Calculated properties

Compound  Space group  Method  Remark  Energy of mixing from Fe3Ge and Fe3Ga in the Pm-3m structure [meV/atom]
Fe6GaGe  Fm-3m  LAK  doubtful: it includes the strain energy of another functional's geometry  -0.261